Computed values

CaRuZn (Imma) was studied in r2SCAN, where its C44 equals 61.9 GPa, its C55 equals 47.6 GPa and its C66 equals 40.2 GPa.
tetragonal Y5PS4 (I4/m, #87) was studied in r2SCAN, where its interband contribution to ε2 at 3 eV equals 1.6 and its interband contribution to ε2 at 5 eV equals 4.9.
monoclinic Zr6As2O (C2/m, #12) was studied in r2SCAN, where its L* value equals 78, its CIE a* equals -2, its CIELAB b* equals 2 and its C* equals 3.
Within r2SCAN, Sc3InN2 (P63/mmc) is found to have a C11 of 273 GPa, a C12 of 77.1 GPa, a C13 of 53.7 GPa, a C33 of 255 GPa and a C44 of 81.5 GPa.
tetragonal Ti3Mn2Co (P4/mmm, #123) was studied in r2SCAN, where its C11 equals 265 GPa, its C12 equals 94.4 GPa, its C13 equals 62.7 GPa, its C33 equals 253 GPa, its C44 equals 53.4 GPa and its C66 equals 66.1 GPa.
Within r2SCAN, orthorhombic La2PtSn4 (Amm2, #38) is found to have an avg. Bader vol. (La) of 24.2 Å3, an avg. Bader vol. (Pt) of 26.2 Å3 and an avg. Bader vol. (Sn) of 29.4 Å3.
Within r2SCAN+rVV10, orthorhombic NbVW2S8 (Pmm2, #25) is found to have a shortest V–S bond length of 2.36 Å, a shortest W–S bond length of 2.39 Å and a shortest Nb–S bond length of 2.44 Å.
Within r2SCAN+rVV10, Rb6O2Se (P31m) is found to have a shortest Rb–O bond length of 2.74 Å and a shortest Rb–Se bond length of 3.35 Å.